Calculated properties

When Sc6InN7 in Immm is calculated with PET-MAD-S 1.6 (machine-learned potential), the ΔE_f is -1.89 eV per atom.

When GeSiO4 in Cmmm (+2.4% uniaxial strain along [100]) is calculated with DFT (r2SCAN), the energy relative to the unstrained structure is 7.420 meV per atom and the σ (uniaxial, tension positive) is 11.25 GPa.